Calculated properties

| compound | symmetry | theory | result |
|---|---|---|---|
| LaPd2Ge2 | I4/mmm | r²SCAN | phonon contribution to the Helmholtz free energy (T = 50 K) 22 meV per atom; phonon contribution to the Helmholtz free energy (T = 100 K) 16 meV per atom; phonon contribution to the Helmholtz free energy (T = 200 K) -9 meV per atom; phonon contribution to the Helmholtz free energy (T = 298 K) -46 meV per atom; phonon contribution to the Helmholtz free energy (T = 600 K) -204 meV per atom; phonon contribution to the Helmholtz free energy (T = 1000 K) -472 meV per atom |
| LuBi3O6 | R-3 | HSE | high-frequency relative permittivity 4.88; n 2.21; birefringence 0.092; R (below E_g) 0.142; high-frequency polarizability α_∞ 22.7 Å³ per formula unit |